Calculated properties

With LDA, we obtain for wurtzite Al0.67Sc0.33N with La on 8.33% of the cation sites ((0001) film at -3% biaxial strain, one quasi-random Al28Sc16La4N48 cell) (remark: the same calculation in r2SCAN+rVV10 missed its lab check) a high-frequency dielectric constant perpendicular to the c axis of 6.00 and an electronic dielectric constant along [0001] of 6.11. Calculations on Ga-doped wurtzite Al₀.₆₇Sc₀.₃₃N with Ga on 25% of cation sites (relaxed lattice parameters and positions (zero stress), one Al₂₀Sc₁₆Ga₁₂N₄₈ SQS, no configurational averaging) with LDA (remark: the same calculation in r2SCAN+rVV10 missed its lab check) yield a high-frequency dielectric constant perpendicular to the c axis of 5.64 and an electronic dielectric constant along [0001] of 5.91. Calculations on Al₀.₇₅Sc₀.₂₅N (wurtzite), Hf content 6.25% of cation sites, compensating cation vacancies 2.08% of cation sites ((0001) film, -1% epitaxial strain, one Al₃₂Sc₁₂Hf₃N₄₈ SQS supercell) with r²SCAN (remark: the same calculation in r2SCAN+rVV10 missed its lab check) yield a high-frequency dielectric constant perpendicular to the c axis of 4.95 and an electronic dielectric constant along [0001] of 5.23. Calculations on wurtzite-type GaN with zinc substituted on 25% and silicon on 25% of the cation sites (relaxed lattice parameters and positions (zero stress), one Ga₂₄Zn₁₂Si₁₂N₄₈ SQS, no configurational averaging) with HSE06 (remark: the same calculation in r2SCAN+rVV10 missed its lab check) yield a high-frequency dielectric constant perpendicular to the c axis of 4.94 and an electronic dielectric constant along [0001] of 5.08. With PBEsol, we obtain for In-doped wurtzite Al₀.₈₃Sc₀.₁₇N with In on 16.7% of cation sites (relaxed lattice parameters and positions (zero stress), one Al₃₂Sc₈In₈N₄₈ SQS, no configurational averaging) (remark: the same calculation in r2SCAN+rVV10 missed its lab check) a high-frequency dielectric constant perpendicular to the c axis of 5.42 and an electronic dielectric constant along [0001] of 5.68. Calculations on wurtzite-type AlN with magnesium substituted on 16.7% and titanium on 16.7% of the cation sites ((0001) film, 0% epitaxial strain, one Al₃₂Mg₈Ti₈N₄₈ SQS supercell) with r²SCAN (remark: the same calculation in r2SCAN+rVV10 missed its lab check) yield a high-frequency dielectric constant perpendicular to the c axis of 4.93 and an electronic dielectric constant along [0001] of 5.23. Calculations on wurtzite-type GaN with strontium substituted on 4.17% and hafnium on 4.17% of the cation sites (relaxed lattice parameters and positions (zero stress), one Ga₄₄Sr₂Hf₂N₄₈ SQS, no configurational averaging) with r²SCAN (remark: the same calculation in r2SCAN+rVV10 missed its lab check) yield a high-frequency dielectric constant perpendicular to the c axis of 5.56 and an electronic dielectric constant along [0001] of 5.74. Calculations on nonstoichiometric wurtzite-type Zn₀.₆₇Mg₀.₃₃O in which 2.08% of the oxygen positions are left empty and uncompensated (relaxed lattice parameters and positions (zero stress), one Zn₃₂Mg₁₆O₄₇ SQS, no configurational averaging) with PBEsol (remark: the same calculation in r2SCAN+rVV10 missed its lab check) yield a high-frequency dielectric constant perpendicular to the c axis of 4.19 and an electronic dielectric constant along [0001] of 4.28.